| Formula | Space group | System | Functional | Near-Fermi-level density of states (DOS, window half-width ≈ 0.2 eV) [states/eV per atom] | Spin polarization around the Fermi energy [%] | Highest spin magnetic moment among all atomic sites [μ_B] |
|---|---|---|---|---|---|---|
| Co2Ta | Fd-3m, #227 | uniaxial [111] strain of -4.5% | HSE06 | 0.490 | 21.81 | 2.115 |